Computed values

With PET-OMat-S (machine-learned potential), we obtain for a nanosheet of Hf3SSe4Te (remark: doubtful: the cell and its end members may not have kept one structure) an energy of mixing from Hf3Se5Te and Hf3S5Te as such sheets of 0.018 meV/atom.
With r²SCAN, we obtain for a nanosheet of Hf3S3Se2Te (remark: doubtful: it includes the strain energy of another functional's geometry) an energy of mixing from Hf3Se5Te and Hf3S5Te as such sheets of -0.982 meV/atom.